DFT results

transition-state theory on RPBE//r2SCAN+rVV10 run on otherwise H-covered Ge(110), reaction Si2H5* → SiH* + SiH4(g) (elimination from an adsorbed fragment; the group's SiH3 leaves with one of its own H atoms) at two bonded surface atoms (Ge-Si2H5 and Ge-H), 1.36 nm² cell (remark: not checked against measurements; the products lie above the transition state) finished: log10[k(300 °C)/s⁻¹] = -0.8, log10[k(400 °C)/s⁻¹] = 1.3, log10[k(500 °C)/s⁻¹] = 2.8
harmonic transition-state theory on RPBE//rev-vdW-DF2 run on CH₃CO(ads) → CH₃(ads) + CO(ads) on Ru(101̄1) finished: 200 °C forward rate constant, log10(k/s⁻¹) = 2.6, 300 °C forward rate constant, log10(k/s⁻¹) = 4.5, 400 °C forward rate constant, log10(k/s⁻¹) = 5.9, log10 kb (s⁻¹ per site, unit coverages) at 300 °C = -1.9
transition-state theory on PBE0-D3(BJ) run on gas-phase reaction Nb(NEtMe)5 → NbH(NEtMe)4 + MeN=CHMe (remark: not checked against measurements) finished: log10 k_uni (s⁻¹) in the high-pressure limit at 200 °C = -2.9, log10 k_uni (s⁻¹) in the high-pressure limit at 300 °C = -0.1, log10 k_uni (s⁻¹) in the high-pressure limit at 400 °C = 1.9
HSE06 on r2SCAN geometries run on amorphous In-Ga-Zn-O (In:Ga:Zn = 2:1:2), O atom (bonded to 1 In and 3 Zn; 3.31 Å from the defect) at an O vacancy (charge +2; the missing O was bonded to 3 In; nearest metals In at 2.2 Å, In at 2.9 Å, In at 3.0 Å, Zn at 3.1 Å and Ga at 3.6 Å) (remark: such values missed their lab check; a learned potential made the glass) finished: C_Q(¹⁷O) = -4.62 MHz
r2SCAN meta-GGA run on amorphous In-Ga-Zn-O (In:Ga:Zn = 2:1:1), O atom (bonded to 2 In and 1 Ga; 3.30 Å from the defect) at an O vacancy (charge +2; the missing O was bonded to 3 In and 1 Zn; nearest metals Zn at 2.1 Å, In at 2.2 Å, In at 2.8 Å, In at 2.9 Å and Ga at 3.1 Å) (remark: not checked against measurements; a learned potential made the glass; includes a lasting rearrangement of the glass; without the cell's charged background, about 0.2 eV higher per unit of positive charge; with the core hole its sign may differ) finished: O 1s binding energy shift in the initial-state approximation, relative to the O mean in the pristine film = 0.33 eV, initial-state O 1s core-level binding energy shift relative to the same atom in the defect-free structure = 0.03 eV
B3LYP-D4/C-PCM run on second intermediate in the aqueous cleavage of the Si-O bond of Si(NH2)3-OSiH3 (a cluster model of silicon oxynitride) by HF, 3 further explicit waters, etchant at 1 mol/L, associative path; at this point: adduct finished: d(Si–O) for the bond to the leaving group = 1.667 Å
transition-state theory on rev-vdW-DF2//r2SCAN+rVV10 run on fluorinated (1̄11) facet of m-HfO₂ carrying 18.3 F per square nanometre, ligand transfer F* + GaCl3 → Cl* + GaFCl2, which hands Cl to a top Hf atom (originally bonded to 5 F and 3 O), 1.31 nm² supercell (remark: r2SCAN+rVV10 missed its lab check on barriers; a higher saddle may lie on the way; other bonds change too; the products lie above the transition state; the starting site has a lower form; the surface is metastable, as it has a lower form) finished: log10 of the rate of passing over the activation barrier in s⁻¹ per available site, gas reactant at 1 Torr, 150 °C = -1.3, log10 of the rate of passing over the activation barrier in s⁻¹ per available site, gas reactant at 1 Torr, 250 °C = -1.0, log10 of the rate of passing over the activation barrier in s⁻¹ per available site, gas reactant at 1 Torr, 350 °C = -0.7, common logarithm of the elementary-step rate constant in s⁻¹ at 150 °C, referenced to the adsorbed state = 3.8, common logarithm of the elementary-step rate constant in s⁻¹ at 250 °C, referenced to the adsorbed state = 5.5, common logarithm of the elementary-step rate constant in s⁻¹ at 350 °C, referenced to the adsorbed state = 6.6
LAK on r2SCAN geometries run on a-InGaZnO₄ at a low density of 5.53 g/cm³, O atom (bonded to 1 Ga and 3 Zn; 2.75 Å from the defect) at an O vacancy holding one H (charge +1; as H on metal; the missing O was bonded to 1 In, 1 Ga and 1 Zn; nearest metals Ga at 1.7 Å, Zn at 2.0 Å, In at 2.3 Å, Ga at 2.8 Å and Ga at 3.3 Å) (remark: such values missed their lab check; a learned potential made the glass; includes a lasting rearrangement of the glass) finished: C_Q(¹⁷O) = -2.34 MHz
r2SCAN+rVV10 run on OH adsorbed on a free monolayer of MoS2, coverage 0.72 per nm², intact finished: shortest bond from adsorbate O to surface S = 1.83 Å, maximum change in O–H bond length upon adsorption = -0.003 Å
HSE06 + Boltzmann transport with a constant mean free path run on tetragonal La₂Ni₂In [P4/mbm, No. 127], r2SCAN-relaxed structure (remark: the same calculation in r2SCAN missed its lab check; the mean Hall coefficient's sign depends on the scattering that is assumed) finished: weak-field ordinary Hall coefficient at 295 K with the magnetic field along the a axis = 2.43 ×10⁻¹⁰ m³/C, ordinary part of the weak-field Hall coefficient at 295 K for H//c (RH < 0 if electron-like) = 2.03 ×10⁻¹⁰ m³/C, low-field ordinary Hall constant at 295 K, averaged over field directions (positive if hole-like) = 2.29 ×10⁻¹⁰ m³/C
rev-vdW-DF2 run on single Pt-for-Ni substitution 1.4 Å under the terminating Al plane of NiAl(100) (remark: this method missed its lab check on pure metals; the clean slab may be magnetic) finished: E_sub (Pt from Pt(s), Ni to FM Ni(s)) = -0.61 eV
RPBE//rev-vdW-DF2 run on the reaction TiBr4(g) + 2 SiH4(g) → TiSi2(s) + 2 H2(g) + 4 HBr(g) (remark: this method missed its lab check, putting depositions too far uphill) finished: ΔE_elec of reaction = 3.19 eV, reaction free energy ΔG(T = 200 °C, pi = 1 bar for each gas) = 1.41 eV, reaction free energy ΔG(T = 300 °C, pi = 1 bar for each gas) = 1.07 eV, reaction free energy ΔG(T = 400 °C, pi = 1 bar for each gas) = 0.72 eV
transition-state theory on rev-vdW-DF2//r2SCAN+rVV10 run on bare W(110) slab, reaction [S]* + Mo(PhEt)2 → [S]Mo(PhEt)* + PhEt (Mo(PhEt)2 = bis(ethylbenzene)molybdenum) at a full inhibitor layer of butanethiol (bound by BuSH → C4H9* + S* + ½ H2; 2.7 per nm²), 1.48 nm² slab cell, gas phase at 10 Pa (remark: not checked against measurements; a structure isn't fully relaxed; from a constrained structure, not a true saddle; with estimated vibrations) finished: common logarithm of the net per-site reaction rate in s⁻¹ at 150 °C, competition from other reactions ignored = -20.2, common logarithm of the net per-site reaction rate in s⁻¹ at 250 °C, competition from other reactions ignored = -17.0, common logarithm of the net per-site reaction rate in s⁻¹ at 350 °C, competition from other reactions ignored = -14.7
B2GP-PLYP-D3(BJ)//ωB97X-D3(BJ) run on the gas-phase dissociative ionization e⁻ + Pb(OH)4 → Pb(OH)3⁺ + OH + 2 e⁻ (remark: not checked against measurements) finished: thermochemical threshold at 0 K = 11.13 eV
PBEsol on HSE06 geometries run on beta-Si3N4 [P63/m], Au on Si's site, charge 0, spin 1/2, about C1 symmetry, nucleus: Si with 4 N at 1.69 to 1.74 Å, 1.69 Å from the atom with the most spin, the lower in isotropic coupling's size of 2 such (remark: the ground state is unsure) finished: spin density integrated over the atom's Voronoi cell = 0.012 electrons
optB88-vdW//rev-vdW-DF2 run on the reaction Ti(CH3CH(CH3)O)4(NH2)* → Ti(CH3CH(CH3)O)4(NH)* + H* on N/Ti-terminated TiN(100) (remark: this method puts whole depositions too far uphill) finished: reaction energy with each species adsorbed separately = 0.88 eV